Computed values

We ran DFT-HSE06 on the Pd₂In(0 0 1) surface [Pnma] (film thickness 8.2 Å) and found that its work function is 4.29 eV.

We ran DFT-PBEsol on a substitutional Al impurity at the Ge site (AlGe) in BaSrPtGe [R3m] (substituted fraction x = 1/7) and found that its density of states within about 0.4 eV of the Fermi level is 0.782 states/eV per atom.

We ran r2SCAN+D3(BJ) on LaSc2Zn [P4/mmm] and found that its density of states within about 0.4 eV of the Fermi level is 1.119 states/eV per atom.

We ran DFT-PBEsol on the FePtCu(1 1 0) surface [Imm2] (film thickness 8.6 Å) and found that its surface energy is 1.91 J/m².

When the (0 0 1) face of potassium tetrafluoronickelate (K₂NiF₄) [I4/mmm] (film thickness 19.4 Å) is calculated with DFT-r2SCAN (remark: not the ground state), the surface energy is 0.22 J/m².

When Pb₃Cd₅S₆Te₂ [Cm] is calculated with DFT (LDA), the theoretical widest gap near the Fermi level is 0.773 eV and the theoretical gap between filled and empty levels is 0.773 eV.

We ran r2SCAN+rVV10 on a neutral missing In atom (VIn) (site 1 of 2) in In₂Ga₃P₄Sb [P1] (30-atom host supercell, chemical potentials taken from the elemental phases) (remark: doubtful) and found that its defect formation energy is 3.77 eV.

We ran DFT-HSE06 on a substitutional Fe impurity at the Mg site (FeMg) in geikielite (magnesium metatitanate) [R3̄] (substituted fraction x = 1/8) and found that its theoretical gap between filled and empty levels is 2.404 eV, its net spin moment of the cell is 4 μB and its largest spin moment on one atom is 3.648 μB.